When the (010) surface of CsNa$_{2}$F$_{3}$ [Immm] (9.1 Å thick) is calculated with WC, the conduction band minimum below the vacuum level is 1.01 eV. We ran DFT-LDA on the (10$\bar{1}$1) surface of Co$_{4}$Cu [R$\bar{3}$m] (8.5 Å thick) and found that its workfunction is 4.63 eV. When the (100) surface of Ag2CuInSe4 [I-42m] (14.2 Å film) is calculated with PET-OMAD-S (machine-learned potential), the surface energy per unit area is 0.35 J m-2. When the (111) surface of MoO$_{2}$ [Fm$\bar{3}$m] (8.5 Å thick) is calculated with r2SCAN meta-GGA (remark: doubtful: two programs disagree under PBEsol), the surface energy per unit area is 1.26 J m-2. When Nb6FeAs2 [P-62m] is calculated with r2SCAN meta-GGA, the atomic volume is 16.5 Å3/atom. When a nanosheet of MgCd$_{2}$Cl$_{6}$ [C2/m] (layer number N = 1) is calculated with rVV10, the cleavage energy E$_{cl}$ is 0.23 J m-2. When a neutral palladium vacancy (site 1 of 4) in PtPd$_{9}$Au$_{2}$ [P4/mmm] (24-atom simulation cell) is calculated with HSE06 hybrid DFT, the density of states N(E) averaged over approximately E$_{F}$ ± 0.4 eV is 0.940 states/eV per atom. When a neutral tellurium vacancy (site 3 of 3) in La$_{2}$SbTe$_{3}$ [P4/nmm] (24-atom simulation cell) is calculated with LAK (remark: doubtful), the density of states N(E) averaged over approximately E$_{F}$ ± 0.4 eV is 0.235 states/eV per atom. When Au$_{4}$InSi [P$\bar{1}$] is calculated with MACE-MPA-0 (machine-learned potential), the frequency of the lowest Γ-point optical mode (negative values denote imaginary frequencies) is 16.91 1/cm. When the (010) surface of Nb$_{5}$Mo [Cmmm] (13.7 Å thick) is calculated with DFT (PBEsol), the workfunction is 4.60 eV. We ran SevenNet-0 (machine-learned potential) on a neutral tellurium vacancy (site 2 of 2) in Cd$_{2}$Hg$_{2}$SeTe$_{3}$ [Pmm2] (relative to the pure elements, supercell of 32 atoms) and found that its defect formation enthalpy ΔH$_{f}$ is 1.46 eV. When cadmium substituting for indium (site 2 of 3) in Ag$_{2}$In$_{5}$ [I4/mmm] (substitution level 1/25) is calculated with DFT-LDA, the density of states N(E) averaged over approximately E$_{F}$ ± 0.4 eV is 0.402 states/eV per atom. We ran r2SCAN meta-GGA on neutral antisite arsenic on the palladium sublattice (12-fold site) in CaLaPd$_{5}$As$_{2}$ [P4/mmm] (relative to the pure elements, supercell of 36 atoms) and found that its defect formation enthalpy ΔH$_{f}$ is 0.94 eV. When Ta substituting for Nb in ZrNbAlC [P63mc] (1 in 8) is calculated with PET-MAD-S 1.6 (machine-learned potential), the energy of substitution is -0.05 eV. When HfZr$_{3}$S$_{6}$ [C2/m] is calculated with r2SCAN meta-GGA, the cell parameter a is 6.262 angstrom, the b is 10.83 angstrom, the c lattice constant is 6.334 angstrom, the density is 5.270 g/cm^3, the average nearest-neighbor distance ⟨d$_{NN}$⟩ is 2.540 angstrom and the cell angle beta (conventional cell) is 109.1 °. We ran PET-MAD-S 1.6 (machine-learned potential) on selenium substituting for boron (6-fold site) in Ru$_{2}$B$_{3}$ [P6$_{3}$/mmc] (substitution level 1/24) and found that its energy of substitution is 3.69 eV. When the (11-20) surface of CsKZn2As2 [P-3m1] (10.5 Å film) is calculated with DFT (PBEsol), the valence band maximum below the vacuum level is 3.61 eV. We ran HSE06 hybrid DFT on a neutral palladium vacancy (site 3 of 5) in ZrPd$_{12}$Bi$_{3}$ [P4/mmm] (32-atom simulation cell) (remark: doubtful: the average over energy may be far from the value at the Fermi level itself, and can even change the other way) and found that its density of states N(E) averaged over approximately E$_{F}$ ± 0.4 eV is 0.415 states/eV per atom. We ran HISS on the (001) surface of BaPdIn [C2/m] (22.8 Å thick) (remark: doubtful: it includes the strain energy of another functional's geometry) and found that its surface energy per unit area is 0.41 J m-2. When the (100) surface of HgZn$_{4}$Te$_{5}$ [Imm2] (6.5 Å thick) is calculated with HSE03, the calculated E$_{g}$ (direct) is 2.156 eV. We ran AM05 on Ni$_{2}$Se$_{3}$ [R$\bar{3}$c] (remark: doubtful: it includes the strain energy of another functional's geometry) and found that its ΔH$_{f}$ is -0.22 eV/atom. When Ti$_{5}$Ga$_{2}$N$_{3}$ [R$\bar{3}$m] is calculated with OFR2, the density of states N(E) averaged over approximately E$_{F}$ ± 0.4 eV is 0.465 states/eV per atom. We ran r2SCAN+rVV10 on the (101) surface of Mg$_{2}$Pt$_{4}$Pd$_{2}$B [I4/mmm] (13.9 Å thick) and found that its surface energy per unit area is 2.02 J m-2. When the (311) surface of fluorite CaF$_{2}$ (8.2 Å thick) is calculated with PET-MAD-S 1.6 (machine-learned potential), the surface energy per unit area is 1.19 J m-2. Experimentally, CaF2 (Fm-3m) has a surface energy of 0.45 J/m² (298 K). We ran HISS on the (100) surface of RhPd5 [Cmmm] (7.7 Å film) and found that its workfunction is 5.20 eV. We ran DFT (PBEsol) on a neutral Pd vacancy (next to 8 Pd and 4 Sc) in MgScPd6 [P4/mmm] (32-atom cell, from the pure elements) and found that its defect formation enthalpy ΔH$_{f}$ is 1.73 eV. We ran r2SCAN+rVV10 on the (101) surface of BiTeS$_{2}$O [P4/nmm] (11.3 Å thick) and found that its workfunction is 4.79 eV. When the (101) surface of Tl2PtCl4Br2 [I4/mmm] (17.1 Å film) is calculated with HISS, the valence band maximum below the vacuum level is 7.82 eV. We ran r2SCAN meta-GGA on a neutral interstitial carbon atom in HfAs [R3m] (28-atom host supercell, Hf-rich regime) and found that its defect formation enthalpy ΔH$_{f}$ is 2.77 eV. When Zr$_{2}$Pt$_{3}$Se$_{10}$ [P$\bar{3}$m1] is calculated with HSE06+D3(BJ), the density of states N(E) averaged over approximately E$_{F}$ ± 0.4 eV is 0.087 states/eV per atom. We ran HSE06 hybrid DFT on the (100) surface of Rb$_{2}$NiBr$_{5}$ [I4mm] (14.9 Å thick) and found that its surface energy per unit area is 0.10 J m-2. When the (100) surface of BaBiS$_{2}$F [P4/nmm] (10.5 Å thick) is calculated with HSE06 hybrid DFT, the calculated E$_{g}$ (direct) is 0.665 eV.